Calculated properties

hydroxylated α-Al2O3(0001) slab bearing 15.3 bridging OH per square nanometer of surface, band of the rock of CH3 bonded to Si (mixed with the antisymmetric Si-C stretch of CH3 bonded to Si; the lower in wavenumber of 2 such; one mode per cell) at the reacting site after the step O-H* + SiMe2(NMe2)2 → O-SiMe2(NMe2)* + HNMe2, A_cell = 1.4 nm² by r²SCAN+rVV10 (remark: such values missed their lab check in r2SCAN+rVV10; the product may have lower forms) → harmonic wavenumber 666 cm-1, harmonic wavenumber with D in place of H 534 cm-1
5-atom Ru cluster on the W(110) surface, without surface reaction by RPBE (remark: the same calculation in r2SCAN+rVV10 missed its lab check) → energy of the heaped or upright form less the flat-lying form 2.71 eV
reaction RuO(Cp)* → RuO* + (Cp)* on Ru(10-15) by optB88-vdW//rev-vdW-DF2 (remark: this method puts whole depositions too far uphill) → reaction energy (each species adsorbed separately) -0.38 eV
gaseous Ti(OiPr)3⁻, singlet, anion of: triisopropoxotitanium by r²SCAN-D4//ωB97X-D3(BJ) → electronic energy of the triplet relative to the singlet 0.23 eV
aqueous [Fe(C5H7O2)(OH)(H2O)3]⁺, octahedral, sextet, ligand bound by 2 carbonyl O; ligand, in any protonation state: acetylacetonate by ωB97M-V/SMD//B3LYP-D4 with no outer waters → intrinsic atomic orbital charge on Fe 1.89 e, intrinsic atomic orbital charge on the acetylacetonate ligand -0.60 e, intrinsic atomic orbital charge on the hydroxide ligand -0.62 e, mean intrinsic atomic orbital charge per water ligand 0.11 e, intrinsic atomic orbital charge on the most positive H 0.441 e, spin population on Fe 4.30
Al/Ga co-doped Hf0.5Zr0.5O2 (3.12/3.12 cat.%, antipolar o-phase, Pbca) with 1.56% of its O sites vacant for charge balance, unstressed, disorder represented by a single Hf15Zr15AlGaO63 quasirandom cell by LDA (remark: not checked against measurements) → shortest edge of the pseudocubic cell 4.956 Å, middle edge of the pseudocubic cell 5.011 Å, longest edge of the pseudocubic cell 5.170 Å
gas-phase electron-impact dissociative ionization SiCl2(OSiH3) + e⁻ → Cl⁺ + SiCl(OSiH3) + 2e⁻ by PBE0-D3(BJ)//ωB97X-D3(BJ) (remark: not checked against measurements) → thermochemical threshold energy at 0 K 15.91 eV
gaseous W(SiMe3)F4, name: tetrafluoro(trimethylsilyl)tungsten by ωB97M-V//ωB97X-D3(BJ) (remark: not checked against measurements; a ground state's spin is unsure) → adiabatic ionization energy 7.71 eV
Ni substituting for Al at the Σ9 (221)[1-10] symmetric tilt grain boundary in CsCl-type NiAl, substituting for Al 2.3 Å from the boundary plane, one antisite atom per 0.74 nm² by r2SCAN (remark: not checked against measurements) → segregation energy from a substitutional site in bulk NiAl (negative if bound) -0.10 eV
zinc-blende AlP in F-43m, H on P's site, neutral, H relaxed off the site, like an interstitial beside a vacancy, 1e20 defects/cm³ by PBEsol (partly with r²SCAN force constants) + T-matrix and Boltzmann transport (remark: the same calculation in r2SCAN missed its lab check) → lattice thermal conductivity at 300 K (free paths limited by boundaries to 20 nm) 8.43 W/(m K), lattice thermal conductivity at 300 K (free paths limited by boundaries to 100 nm) 14.3 W/(m K), lattice thermal conductivity at 300 K (free paths limited by boundaries to 1000 nm) 21.0 W/(m K)
Cu in Fm-3m, Mn-N pair (Mn on Cu's site and interstitial N), 108-site supercell by PBEsol on rescaled r²SCAN geometries (remark: not checked against measurements) → binding energy (of the most stable configuration found, positive if they attract) 0.801 eV
gas-phase dissociation AlMe2(SMe)⁺ → AlMe(SMe)⁺ + CH3 by ωB97M-V//ωB97X-D3(BJ) (remark: not checked against measurements) → dissociation energy at 0 K 1.40 eV
a free-standing (001) film of 6 cation layers cut from tetragonal (P42/nmc) Hf0.5Zr0.5O2, indexed on a 3.6 × 3.6 × 5.2 Å cell, Hf and Zr in alternate planes, 1×2 cell, bare by r²SCAN+rVV10 (remark: this method missed its lab check; it may have no barrier to the lower form; only metastable) → change from the bulk in the spacing between cation layers 1 and 2 (counted from the surface, mean of both faces) 1.9 %, change from the bulk in the spacing between cation layers 2 and 3 (counted from the surface, mean of both faces) 0.9 %, change from the bulk in the spacing between cation layers 3 and 4 (counted from the surface, mean of both faces) 0.6 %
4H-carborundum in P63mc, Ni replacing C, substitutional 2a site bonded to 4 Si, mean bond length at the site 1.89 Å, atoms exchanged with the pure elemental phases by HSE06 (remark: a hybrid suits this metal reservoir poorly; not checked against measurements) → formation energy with Fermi level in mid gap 4.70 eV, most stable charge with Fermi level in mid gap 2 e, formation energy with Fermi level at valence band top (charge +2) 1.56 eV, formation energy with Fermi level at valence band top (charge +1) 3.23 eV, formation energy with Fermi level at valence band top (charge 0) 5.12 eV, formation energy with Fermi level at valence band top (charge -1) 7.85 eV
the third transition state in the aqueous cleavage of the Sc-O bond of Sc(OH)F(H2O)-OSc(OH)2(H2O) (a cluster model of Sc2O3) by H3PO4, 3 further explicit waters, etchant at 1 mol/L, a path on which the metal first binds the new group; at this point: Sc-O breaks by B3LYP-D4/C-PCM → Sc-O distance (bond to the leaving group) 3.099 Å, magnitude of the imaginary frequency 92 cm-1
interstitial O in amorphous In-Ga-Zn oxide (In:Ga:Zn = 1:3:6), at a site where it rests at charge 0 as a peroxide ion, with O bonded to Ga at 1.94 Å, Ga at 1.97 Å, Zn at 2.35 Å, and O bonded to Zn at 2.06 Å, Zn at 2.32 Å, Zn at 2.49 Å, Fermi level at the conduction band minimum, against ½O2 by HSE06 (relaxed in HSE06) (remark: a learned potential made the glass; not checked against measurements, and a related check on crystals missed; one site in one model) → formation energy (charge 0) 1.18 eV, formation energy (charge -2) -1.73 eV
H-terminated Si(100)-(2×1) (one H per dimer atom), C atom (in C3H8N; bonded to 2 H, N and C) of the adsorbed product of the step Si-H* + Hf(NEtMe)4 → Si-NEtMe* + HfH(NEtMe)3, at a coverage of 0.85/nm² by HSE06 ΔSCF on r²SCAN+rVV10 geometries (remark: the product may have lower forms) → core-level C 1s binding energy (from the vacuum level of the adsorbate-free surface, calibrated to one measured line) 290.15 eV
the aqueous oxidation of the Si-H bond of Si(SiH3)2F-H (a cluster model of silicon) by HO2⁻, 3 further explicit waters, etchant at 1 mol/L, multistep oxidation by PBE0-D3(BJ)/SMD//B3LYP-D4 (remark: this method missed its lab check; no saddle was found, so a constrained structure stands in for it) → Gibbs energy of the first transition state relative to the separated reactants (Si-O forms, 25 °C) 21.4 kJ/mol
CH(CH3)CH2CH2CH2CH2 ring adsorbed on Pt(111) by RPBE//rev-vdW-DF2 (remark: the same calculation in rev-vdW-DF2 missed its lab check) → adsorption energy (negative if bound) 0.35 eV, formation energy (against CH4(g) and H2(g)) 5.21 eV
splitting of chemisorbed SiHBr2 into adsorbed SiHBr and a bromine adatom on Si-terminated MoSi2(112) with the tetragonal structure by harmonic transition-state theory on optB88-vdW//rev-vdW-DF2 (remark: the same calculation in rev-vdW-DF2 missed its lab check on barriers; the saddle is mainly another motion than the bond's breaking) → log10 of the forward rate constant in s⁻¹ (200 °C) 9.5, log10 of the forward rate constant in s⁻¹ (300 °C) 10.0, log10 of the forward rate constant in s⁻¹ (400 °C) 10.3, log10 of the backward rate constant in s⁻¹ (300 °C, per site at unit coverages) 6.7
gaseous ClOF⁺, doublet, cation of: fluorooxochlorine by ωB97X-D3(BJ) → Hirshfeld charge on the Cl atom 0.82 e, Hirshfeld charge on the O atom 0.10 e, Hirshfeld charge on the F atom 0.08 e, Hirshfeld spin population on the Cl atom 0.38, Hirshfeld spin population on the O atom 0.57, Hirshfeld spin population on the F atom 0.05
gas-phase reaction SnMe3Et → SnMe3 + Et by a collision-limit estimate on ωB97M-V//PBE0-D3(BJ) (remark: not checked against measurements) → log10 of an upper bound on the high-pressure rate constant in s⁻¹ (200 °C) -10.8, log10 of an upper bound on the high-pressure rate constant in s⁻¹ (300 °C) -5.5, log10 of an upper bound on the high-pressure rate constant in s⁻¹ (400 °C) -1.8
fifth intermediate in the aqueous cleavage of the Si-N bond of Si(NHSiH3)2(NH2)-NH2 (a cluster model of silicon nitride) by water (helped by H3PO4), 3 further explicit waters, etchant at 1 mol/L, associative path; at this point: adduct by ωB97M-V/SMD//B3LYP-D4 → Si-N Wiberg bond order (bond to the leaving group) 0.46, intrinsic atomic orbital charge on the central Si 1.73 e, intrinsic atomic orbital charge on the leaving N -0.76 e, Si-O Wiberg bond order (new bond) 0.74
the aqueous equilibrium [Sc(H2O)7]³⁺ + Cl⁻ ⇌ [ScCl(H2O)7]²⁺ by ωB97M-V/SMD//B3LYP-D4 with 12 explicit outer waters plus a DLPNO-CCSD(T) correction found without them (remark: the same calculation in ωB97M-V/SMD missed its lab check; the method's mean absolute error on like measurements is 2.3 log units) → log10 of the binding constant at 25 °C -3.2